First-principles data

crystal, symmetry, case, functional, result
AlB3As4, P-43m, -, DFT-r2SCAN, mixing enthalpy with respect to F-43m BAs and F-43m AlAs 223.9 meV/atom
cubic SrTiO3, Pm-3m, "P substituting for O, 1 in 24", PBE+U, M_tot per cell 1 μB; largest atomic spin magnetic moment 0.484 μB